Q: What does r²SCAN+rVV10 give for vendidaite (Al₂(SO₄)(OH)₃Cl·6H₂O)?
A: The hole mass (at 8° from the normal to the bc plane) is 7.1 m_e.

Q: What does r²SCAN+rVV10 give for BaTlBi [P3m1, No. 156]?
A: The calculated least direct gap is 0.96 eV and the calculated band gap with spin-orbit coupling is 0.18 eV.

Task: estimate the r²SCAN result for CaMg2Se3 [Immm].
Answer: volume 22.4 Å³/atom

Q: What does r²SCAN give for Nb2Pd9Ga [P4/mmm]?
A: The electrons per atom (filled shells, Nb 4d) is 4.0, the band centre from the Fermi level (filled shells, Nb 4d) is -3.71 eV, the electrons per atom (filled shells, Pd 4d) is 9.2, the band centre from the Fermi level (filled shells, Pd 4d) is -3.82 eV, the electrons per atom (filled shells, Ga 4s) is 1.3 and the band centre from the Fermi level (filled shells, Ga 4s) is -6.87 eV.

Q: What does r²SCAN+rVV10 give for K₃PaTi₂Te₆ [C2/m, No. 12]?
A: The formation energy is -1.10 eV/atom.

Q: What does r²SCAN give for KSc(SeO₃)₂ [P6₃mc, No. 186]?
A: The mean electron effective mass is 1.90 m_e.

Task: estimate the r²SCAN+rVV10 result for RbCuPtSe₃ [P2₁/m, No. 11].
Answer: colour CIELAB (L*) 66, colour CIELAB (a*) 6, colour CIELAB (b*) 9 and colour CIELAB (C*) 11

Task: estimate the r²SCAN result for α-NaHg.
Answer: states at Fermi level with spin-orbit coupling 0.35 per eV per atom

Task: estimate the r²SCAN result for Fe₆CoGe [P4/mmm, No. 123].
Answer: resistivity times mean free path along worst axis 11.1 ×10⁻¹⁶ Ω m² and spin polarisation of current 76 %

Q: What does r²SCAN give for Sc₃MoAl₈ [R3m, No. 160]?
A: The mean Bader charge (Sc) is 1.38 e, the mean Bader charge (Mo) is -0.53 e and the mean Bader charge (Al) is -0.45 e.

Q: What does r²SCAN+rVV10 give for C₈H₁₉ClGaN [P1̄, No. 2]?
A: The calculated least direct gap is 5.07 eV.

Task: estimate the HSE06 result for Ca₆Sn₂NF [Fm3̄m, No. 225].
Answer: calculated band gap 0.61 eV